Computed values

With r2SCAN+rVV10 on r2SCAN geometries, we obtain for cleavage along the (100) plane of PbS [Fm-3m] (cleaved between atomic layers 2.99 Å apart, each surface terminated by both Pb and S) (remark: not checked against measurements; may depend on the slab's thickness) a relaxed cleavage energy (sum over both faces, 1×1 cell) of 0.747 J/m².
Calculations on (111) cleavage through a layer of substitutional Rh on Al sites in Al [Fm-3m] (3.63 Rh atoms/nm² (1 per 4 primitive surface cells), charge-neutral supercell, cleaved between atomic layers 2.30 Å apart) with r2SCAN+rVV10 on r2SCAN geometries (remark: not checked against measurements) yield a relaxed work of separation W_sep (both surfaces combined) of 2.28 J/m².
With DFT-r2SCAN, we obtain for cleavage through a sheet of Ge on Rh sites in the (111) plane of Rh [Fm-3m] (4.0 Ge per nm² or 1 per 4 primitive cells of the plane, neutral cell, cut between atomic planes 2.19 Å apart) (remark: not checked against measurements) a relaxed work of separation W_sep (both surfaces combined) of 4.02 J/m².
Calculations on cleavage along the (01-12) plane of AlN [P63mc] (wurtzite structure, with a stepped cut in a cell of 6.21 × 7.96 Å at 67°) with HSE06 on r2SCAN geometries (remark: not checked against measurements; may depend on the slab's thickness) yield a Griffith work of fracture after relaxation (both fracture surfaces together, lowest-energy structure identified by r2SCAN) of 6.16 J/m².
With PBEsol on rescaled r2SCAN geometries, we obtain for cleavage along the (0001) plane of SiO2 [P3121] (low-quartz structure, two oxygen-terminated surfaces formed by separating planes initially 0.54 Å apart) (remark: not checked against measurements; may depend on the slab's thickness; the slab may have begun to change phase, so it may depend on the thickness) a relaxed cleavage energy (sum over both faces, 1×1 cell) of 0.874 J/m².
Calculations on cleavage along the (110) plane of HfN [Fm-3m] (cleaved between atomic layers 1.60 Å apart, each surface terminated by both Hf and N) with PBEsol on rescaled r2SCAN geometries (remark: not checked against measurements) yield a relaxed cleavage energy (sum over both faces, 1×1 cell) of 5.97 J/m², an unrelaxed cleavage energy (total for both faces) of 6.34 J/m² and a σ_max of the rigid traction–separation curve (estimated at the r²SCAN peak position) of 44.7 GPa.
Calculations on (0001) cleavage through a layer of substitutional Te on Co sites in Co [P63/mmc] (4.78 Te atoms/nm² (1 per 4 primitive surface cells), charge-neutral supercell, cleaved between atomic layers 1.98 Å apart) with r2SCAN on rescaled PBEsol geometries (remark: not checked against measurements) yield a relaxed work of separation W_sep (both surfaces combined) of 1.887 J/m².
Calculations on (111) cleavage through a layer of substitutional Ge on Ag sites in Ag [Fm-3m] (3.42 Ge atoms/nm² (1 per 4 primitive surface cells), charge-neutral supercell, cleaved between atomic layers 2.37 Å apart) with r2SCAN+rVV10 on r2SCAN geometries (remark: not checked against measurements) yield a relaxed work of separation W_sep (both surfaces combined) of 2.18 J/m².
With rev-vdW-DF2 on rescaled r2SCAN+rVV10 geometries, we obtain for cleavage along the (0001) plane of MoS2 [P63/mmc] (2H phase, cleaved between atomic planes 3.10 Å apart, both surfaces S-terminated) (remark: not checked against measurements) a relaxed cleavage energy (sum over both faces, 1×1 cell) of 0.380 J/m², an unrelaxed cleavage energy (total for both faces) of 0.380 J/m² and a maximum cohesive stress σ_max for rigid separation, estimated at the r2SCAN+rVV10 peak position of 1.88 GPa.
Calculations on cleavage on the (011) plane of TiSi2 [Fddd] (C54 structure, axes b < a < c, cut between atomic planes 2.08 Å apart, with Ti and Si outermost on both sides) with PBEsol on rescaled r2SCAN geometries (remark: not checked against measurements; may be of another magnetic state) yield a relaxed cleavage energy (sum over both faces, 1×1 cell) of 4.22 J/m², an unrelaxed cleavage energy (total for both faces) of 4.47 J/m² and a σ_max of the rigid traction–separation curve (estimated at the r²SCAN peak position) of 32.8 GPa.
Calculations on cleavage along the (211) plane of ZrC [Fm-3m] (a cut that shares one atomic plane's atoms between the two sides, with C outermost on one side and Zr on the other) with PBEsol on rescaled r2SCAN geometries (remark: not checked against measurements; may be of another magnetic state; may depend on the slab's thickness; a molecule has left the face, so the crystal has begun to decompose) yield a relaxed cleavage energy (sum over both faces, 1×1 cell) of 5.90 J/m².
With DFT-r2SCAN, we obtain for cleavage along the (110) plane of CaF2 [Fm-3m] (fluorite-type structure, with a stepped cut in a cell of 3.84 × 10.87 Å) (remark: not checked against measurements) a Griffith work of fracture after relaxation (both fracture surfaces together, lowest-energy structure identified by r2SCAN) of 1.332 J/m².